Simulation summary

[r2SCAN] (100)-oriented YCo2AlC surface [No. 63], 5.7 Å thick film: work function = 4.2 eV
[optB88-vdW] Ca3PdNi [P21/m], (010) surface, 4.2 Å film: work function = 1.9 eV